Crystal & Symmetry & Case & Theory & Remark & Result \\
\hline
hydrogen ingress at the Ni/Si-terminated (111) face of NiSi & - & axes b < a < c, the most weakly bound atom of an adsorbed layer of 10.4 H atoms/nm² (8 per cell), with the others left on the surface, from its most stable site on the surface to that up to 2.15 Å deep & r2SCAN+rVV10 on rescaled rev-vdW-DF2 geometries & not checked against measurements; metastable, as a structure with two adatoms bonded lies lower & ZPE-uncorrected overall barrier 0.61 eV \\
a-Si$_3$N$_4$ surface bearing 4.3 NH$_2$ groups and 4.3 NH groups per nm² & - & reaction Ru(chd)(CO)3 → RuC9H8O3(NH2)* (in which the surface's Si-N bond parts, with what it took from the surface in brackets; Ru(chd)(CO)3 = tricarbonyl(1,3-cyclohexadiene)ruthenium) at a full inhibitor layer of acetic acid (bound by AcOH + NH2* → C2H3O2* + NH3; 4.3 per nm²), less one molecule per cell,, 1.16 nm² periodic slab model & r2SCAN+rVV10 & one patch of a glass that a learned potential made; the slab has a lower form & q$_{Bader}$ of the reacting Si atom at the transition state 3.17 e; q$_{Bader}$ of the reacting N atom at the transition state -1.65 e; q$_{Bader}$ of the reacting C atom at the transition state 1.00 e; q$_{Bader}$ of the reacting O atom at the transition state -1.29 e \\
amorphous indium gallium zinc oxide with an atomic ratio of In:Ga:Zn = 3:1:2 & - & In atom (bonded to 5 O; 2.63 Å from the defect) at an O vacancy (charge +2; the missing O was bonded to 2 In and 1 Zn; nearest metals Zn at 2.0 Å, In at 2.3 Å, In at 2.6 Å, Ga at 3.2 Å and Zn at 3.3 Å) & DFT (r2SCAN) & such values missed their lab check, which had only other elements; a learned potential made the glass & ¹¹⁵In NQCC (C_Q) 342 MHz; quadrupole asymmetry parameter η 0.14 \\
a-InZnO (In:Zn = 5:1) & - & In atom (bonded to 5 O; to 4 O without the defect; 3.95 Å from the defect) at an O vacancy (charge +2; the missing O was bonded to 4 In; nearest metals In at 2.1 Å, In at 2.2 Å, In at 2.4 Å, In at 2.8 Å and In at 3.6 Å) & DFT (r2SCAN) & such values missed their lab check, which had only other elements; a learned potential made the glass; the sign means little, as η is near 1 & ¹¹⁵In NQCC (C_Q) 132 MHz; quadrupole asymmetry parameter η 0.95 \\
gaseous (benzene)(1,3-cyclohexadiene)ruthenium (Ru(C6H6)(chd)) & - & Ru atom (bonded to 10 C), isolated-molecule calculation & PBEsol ΔSCF on r2SCAN+rVV10 geometries & its lab check passed, but lacked some of these elements; its calibration, in a metal, may not carry over; less sure for a transition metal in a compound & ruthenium 3d5/2 ionisation energy referred to the vacuum level and calibrated against one measured line 285.33 eV \\
gas-phase dissociation SiCl3(acac)⁻ → SiCl2(acac) + Cl⁻ & - & acac: acetylacetonato & ωB97M-V//ωB97X-D3(BJ) & not checked against measurements & ΔE of dissociation at 0 K 0.93 eV \\
the gas-phase reaction TaCl4(NMe2) → TaCl4 + NMe2 & - & - & a collision-limit estimate on ωB97M(2)//PBE0-D3(BJ) & not checked against measurements & log10 of an upper bound on the high-pressure rate constant in s⁻¹ at 200 °C -15.9; log10 of an upper bound on the high-pressure rate constant in s⁻¹ at 300 °C -9.8; log10 of an upper bound on the high-pressure rate constant in s⁻¹ at 400 °C -5.6 \\
amorphous SiO2 with 4.1 OH per nm² & - & reaction O-H* + Ru(chd)(CO)3 → O-Ru(CO)3(chd·H)* (Ru(chd)(CO)3 = tricarbonyl(1,3-cyclohexadiene)ruthenium) at a full inhibitor layer of acetic acid (bound by AcOH + OH* → C2H3O2* + H2O; 3.4 per nm²), less one molecule per cell,, 1.45 nm² cell, gas at 10 Pa & transition-state theory on ωB97M-V//r2SCAN+rVV10 & not checked against measurements; an unconfirmed saddle; one patch of a glass that a learned potential made; the slab has a lower form; with estimated vibrations & log10 of the rate constant from the adsorbed state in s⁻¹ at 250 °C -1.2 \\
W & Im-3m & randomly placed Si atoms on W sites, 6.0 per 100 lattice sites, atoms at rest, averaged over directions & PBEsol + Kubo-Greenwood & not checked against measurements; spin-orbit coupling, which is left out, would probably raise it & electrical resistivity in the T → 0 limit 60.5 μΩ cm; specific residual resistivity of the defects ρ$_0$/c 10 μΩ cm per % of sites \\
isolated slab with 8 metal-atom layers built from bulk ferroelectric Pca21 HfO$_2$ in the (011) orientation & - & polar along c, each face carrying 3 HCl per 37 Å² surface cell & PBEsol on r2SCAN+rVV10 geometries & not checked against measurements; includes the effect of the field from its faces' net charge; it may have no barrier to the lower form; only metastable & slab energy in excess of the bulk crystal and free HCl at 0 K, divided by the total area of both surfaces -0.016 J/m2; excess energy over the bulk monoclinic (P21/c) polymorph and free HCl molecules at 0 K 55.4 meV per cation \\
metal-insulator-metal stack (amorphous HfO$_2$, TiN(001) electrodes, O excess of 5.2 atoms/nm²) & - & N atom (bonded to 5 Ti at 2.04 to 2.15 Å; 3.5 Å from the defect's centre; in the electrode's outer plane) at Si on Hf's site (3.1 Å into the amorphous HfO2 from the electrode's outer plane) in a stack & PBEsol ΔSCF on r2SCAN geometries & atoms' shifts narrowly missed their lab check; one small model of the interface; the stack has a lower, rebuilt form & N 1s core-electron binding energy (CEBE) from the Fermi level, with one-line calibration to experiment 396.62 eV; ΔBE of N 1s (reference: mean line inside the electrode, defect absent) -0.87 eV; initial-state N 1s CLS vs. the mean electrode-interior line without the defect -0.77 eV; N 1s BE shift due to core-hole screening, relative to the mean line inside the electrode with the defect absent -0.10 eV \\
bare amorphous InGaZnO4 & - & N atom (bonded to 2 C and Sn, and to In of the surface) of intact adsorbed Sn(NMe2)4, coverage 0.86 per nm² & HSE06 ΔSCF on r2SCAN+rVV10 geometries & not checked against measurements; one small patch, and a learned potential made the glass & N 1s core-level shift relative to N bonded to 2 C and Sn in gas-phase Sn(NMe2)4 0.70 eV \\
C & Fd-3m & Ni on C's site, charge +1, 1 unpaired electron & DFT (r2SCAN) & rough, as its spin state depends on the k-points; rough, as a distortion around the defect is nearly unstable & bond-stretching force constant k between Ni and its nearest C neighbor 23.9 eV/Å²; k$_{stretch}$(Ni–C) for the 2nd–4th closest C atoms to Ni 22.0 eV/Å² \\
amorphous In-Ga oxide (In:Ga = 3:1) & - & In atom (bonded to 6 O; 3.66 Å from the defect) at interstitial H (charge -1; as H on metal; nearest metals In at 1.8 Å, In at 2.0 Å, Ga at 3.3 Å, Ga at 3.4 Å and Ga at 3.5 Å) & DFT (r2SCAN) & such values missed their lab check, which had only other elements; a learned potential made the glass; usually not the lowest form at this charge; includes a lasting rearrangement of the glass & ¹¹⁵In NQCC (C_Q) 189 MHz; quadrupole asymmetry parameter η 0.70 \\
GaNb4S8 & F-43m & r2SCAN structure & LAK + Boltzmann transport with a constant mean free path & the same calculation in r2SCAN missed its lab check & effective carrier density derived from the magnitude of the averaged Hall coefficient at 295 K 0.686 ×10²² cm⁻³; Hall mobility μ$_H$ at 295 K per nanometer of mean free path 2.06 cm²/(V s) \\
bare Ru(0001) & - & reacted HI (split into I (on Ru) and H (on Ru)), coverage 0.99 per nm² & r2SCAN on r2SCAN+rVV10 geometries & other products may be lower & post-adsorption work function φ 4.73 eV \\